Simulation summary

FeNiAu2 [P4mm, no. 99] by PET-OMat-S (machine-learned potential) => E_form 0.05 eV per atom